Calculated properties

formula, symmetry, system, functional, result
CH4, I-43m, at 1.5 GPa, r2SCAN+D3(BJ), computed VBM–CBM gap 8.78 eV
trigonal CaScCu2Pb2, "P-3m1, no. 164", +0.5% biaxial strain in the (0001) plane, DFT (LDA), atomic volume 20.7 Å³ per atom
monoclinic CsNaGe2F6, "Pm, no. 6", -, N12, computed minimum direct band gap 4.196 eV
TiTa2Sb, P42/mmc, on the lattice of TiV2Sb, DFT-r2SCAN, phonon-limited basal-plane resistivity at room temperature 70.61 μΩ-cm; c-axis ρ_e-ph at room temperature 48.38 μΩ-cm; electron-phonon interaction constant lambda 0.783; 300 K electron mean free path 2.190 nm